{"formula": "Mg5In", "sg": "No. 65", "case": "Mg_In[0], 36 atoms/cell", "xc": "DFT-LDA", "density of states within about 0.4 eV of the Fermi energy [states/eV per atom]": 0.420}
{"formula": "Pd3Ag4", "sg": "Immm", "xc": "DFT (PBEsol)", "density of states within about 0.2 eV of the Fermi energy [states/eV per atom]": 0.364, "Hill shear modulus [GPa]": 49.61, "Young's modulus (Voigt–Reuss–Hill average) [GPa]": 134.2, "Hill-averaged Poisson ratio": 0.353, "polycrystalline longitudinal sound velocity [km/s]": 4.378, "shear sound speed (polycrystalline) [km/s]": 2.088}